{"compound": "Ba6Te5S", "space_group": "No. 12", "method": "r²SCAN+rVV10", "gap slope with pressure [meV/GPa]": -60.9, "theoretical gap slope with log volume [eV]": 2.06, "theoretical least direct gap slope with log volume [eV]": 1.97, "hydrostatic bulk modulus [GPa]": 33.9}